Simulation summary

[HSE06] IrRuPt₈Ni₂Si₈ (Pm): calculated energy gap = 0.0 eV
[LDA] FeRuZn₆ (Cmcm) (remark: not the ground state): net spin moment = 0.2 Bohr magnetons per atom
[PBEsol] FePtCu₂ (P4mm), neutral Cu vacancy (next to 8 Cu and 4 Pt), 32-atom cell, chemical potentials of the pure elements: defect formation enthalpy ΔHf = 1.3 eV
[PET-MAD-S 1.6 (machine-learned potential)] Fr₂WF₆ (Fm3̄m), neutral Fr vacancy, 36-atom cell, chemical potentials of the pure elements: defect formation enthalpy ΔHf = 1.9 eV
[SevenNet-l3i5 (machine-learned potential)] ZnAlGaSe2S2 (P222): bulk elastic modulus = 46 GPa
[r²SCAN] Mg₃Pd₅AuZn₃ (Imm2): V/N = 15 A^3/atom
[rMS-RPBEl] CuAg₂InTiSe₄ (P4̄2m) (remark: doubtful): hole effective mass mh* harmonically averaged over directions = 1.466 m_e
[r²SCAN] KTiF₂Cl₂ (P4/mmm), substitutional Sr on the K site, site fraction 1/4: unit-cell edge length a = 3.931 Å, cell parameter along the c axis = 8.239 Å, ⟨d⟩ from the doped site to its 8 NNs = 3.082 Å, relative variation of the volume per atom = 0.788 %
[r2SCAN+D3(BJ)] Mo2ReS5Te (Cm), sheet, 2 layers: average nearest-neighbor distance = 2.411 Å, thickness excluding van der Waals radii = 9.809 Å, average spacing between adjacent layers = 6.368 Å
[LDA] Y₂Zr₂O₇ (C2/m), (0 1 0) surface plane, 14.1 Å thick: calculated minimum direct energy gap = 3.778 eV
[HSE06] RaSb₂O₆ (P3̄1m): calculated largest eigenvalue gap in the neighborhood of the Fermi level = 4.585 eV, calculated E_LUMO − E_HOMO = 4.585 eV
[PBEsol0] Li₂HgBr₄ (I4̄): calculated energy gap = 4.4 eV
[MS1] YAu₂Ga₂ (P4/nmm), (1 0 0) surface plane, 6.4 Å thick (remark: doubtful: it includes the strain energy of another functional's geometry): E_surf = 1.2 J m⁻²
[r²SCAN] ZrTaAg (P4/nmm), (100) surface, 6.8 Å film: workfunction = 3.7 eV
[HSE06] Ag₂InGaSe₂Te₂ (C2): shortest interatomic distance d_min = 2.445 Å
[r²SCAN] Ba₂V₅O₉ (P4/mmm), substitutional P on the O site (site 4 of 4), site fraction 1/18: energy of substitution = 6.9 eV